## free pair of neutral krypton atoms, lowest state found, referenced to the free atoms
scalar-relativistic MP2 results
remark: the same calculation in r2SCAN missed its lab check on noble gases' repulsion below 80 eV
interaction energy ΔE_int at 0.6 Å: 1148.1 eV
interaction energy ΔE_int at 0.7 Å: 659.9 eV
interaction energy ΔE_int at 0.8 Å: 410.9 eV
interaction energy ΔE_int at 0.9 Å: 271.6 eV
interaction energy ΔE_int at 1 Å: 185.7 eV
interaction energy ΔE_int at 1.1 Å: 128.8 eV

## single gas-phase pair of neutral In and Re atoms, lowest state found, referenced to the free atoms
scalar-relativistic MP2 results
remark: not checked against measurements
interaction energy ΔE_int at 1 Å: 281.6 eV